Simulation summary

1. (100) Hg2MgSe3 surface in Imm2, d_slab = 10.8 Å: DFT (LDA) calculated minimum direct band gap 0.860 eV
2. AgCd2AlSe4 in I-42m: DFT-HSE06 calculated minimum direct band gap 1.810 eV
3. (100) AlGaSrSe4 surface in P4/nbm, d_slab = 15.3 Å: HISS calculated minimum direct band gap 3.478 eV
4. (111) Mg2C surface in Fm-3m, d_slab = 15.7 Å: HSE12s calculated minimum direct band gap 1.391 eV
5. (010) SrSbS2I surface in P2_1/m, d_slab = 10.5 Å: DFT-PBEsol calculated minimum direct band gap 1.979 eV
6. Hf3ZrS2Se6 in Pm, sheet, 1 layer: HSE06+D3 calculated minimum direct band gap 1.382 eV
7. PdCs2I2Cl4 in I4/mmm: DFT-HSE06 calculated minimum direct band gap 2.170 eV
8. rock-salt SrS in Fm-3m, (001) surface, 14.9 Å film: DFT-HSE06 calculated minimum direct band gap 3.500 eV [experiment: bulk SrS (NaCl structure, Fm-3m): smallest direct gap 4.83 eV (2 K, at X)]